compound & symmetry & case & method & remark & result & lab value \\
\hline
rock salt PbSe & Fm-3m & - & B3PW91 & - & calculated band gap E$_g$ 1.28 eV & band gap 0.27 eV (halite) \\
CoSb3 & Im-3 & neutral Sb vacancy, 32-atom cell, Sb-rich & PBE & - & defect formation energy 2.80 eV & - \\
NbSi$_2$C$_3$ & P3m1 & (11-20) surface, 7.9 Å film & LDA & - & E$_{vac}$ − E$_F$ 4.30 eV & - \\
γ-In$_2$S$_3$ & - & two-dimensional (2D) nanosheet, 2 layers & PBE+D3(BJ) & - & electron affinity 5.92 eV & - \\
SnSi$_3$Ge$_4$ & R3m & neutral point defect Va$_\text{Ge}$ (site 2 of 4), 32-atom cell, from the pure elements & PBEsol & - & defect formation energy 2.91 eV & - \\
ZrTi$_2$N$_3$ & P-3m1 & (10-10) surface, 8.0 Å film & BLYP & - & mean density of states in a window of roughly ±0.2 eV centred on E$_F$ 0.546 states/eV per atom & - \\
In3As2Sb & Pm & Se substituting for Sb (site 1 of 2), 1 in 4 & PBE & doubtful & substitutional energy -0.58 eV & - \\
AlGaP2 & P-4m2 & - & LDA & - & ω$_{max}$(Γ) of the simulation cell 447.2 1/cm & - \\
Mg3SSeTe(11-20) surface & P3m1, trigonal & 4.2 Å thin film & PBEsol & - & electron affinity 3.21 eV & - \\
Cd3WN4 & Pmn21 & - & GLLB-SC & doubtful & m$_h$* (harmonic average over directions) 1.353 m₀ & - \\
IrCu$_3$Al$_5$ & Imm2 & (010) surface, 13.0 Å film & PBEsol & - & surface formation energy 1.21 J/m2 & - \\
zinc blende SnGe & - & - & PBE & - & atomic volume 29.9 Å^3/atom & - \\